LDA gives Nb4AuC3 (P63/mmc) a total magnetic moment per atom of 0.00 μB per atom.

r²SCAN predicts that TiSiSb (P4/nmm) has a ρ_calc of 6.10 g/cm3, a decomposition energy (negative if stable) of 51 meV atom⁻¹, an E_coh of 4.44 eV atom⁻¹ and a density of states at the Fermi energy of 0.42 per eV per atom.

HSE predicts that CuMg30InV16O72 (P3) has a computed fundamental gap including spin–orbit effects of 1.84 eV.

r²SCAN predicts that the (311) surface of ZrNi4Zn (F-43m) (no spin) has a surface formation energy of 2.24 J/m^2.

r2SCAN+rVV10 gives Li3BiZn2O6 (Fddd) a shear modulus μ of 62 GPa and a Young's modulus of elasticity of 157 GPa.

HSE gives VO(AsO4) (P21/c) a computed band gap of 3.80 eV.

r²SCAN gives Ta2Ru3Cd2 (I4/mmm) a ρ_calc of 12.61 g/cm3, a decomposition energy (negative if stable) of 2 meV atom⁻¹, an E_coh of 5.57 eV atom⁻¹ and a density of states at the Fermi energy of 0.20 per eV per atom.

r²SCAN predicts that the (112) surface of La4Ru (I41/amd) has a surface formation energy of 0.73 J/m^2.

r2SCAN+rVV10 gives Al2Te3 (dialuminum tritelluride) (Cc) a total magnetic moment per atom of 0.00 μB per atom.

r²SCAN predicts that the (114) face of Mg3CdTe4 (P-4m2) has an E_vac − E_VBM of 5.93 eV.

r2SCAN+rVV10 gives In8AsP7 (Pm) a ρ_calc of 4.87 g/cm3, a decomposition energy (negative if stable) of 7 meV atom⁻¹ and an E_coh of 3.41 eV atom⁻¹.

r2SCAN+rVV10 gives LaInAs2 (P3m1) a K_0 of 58 GPa.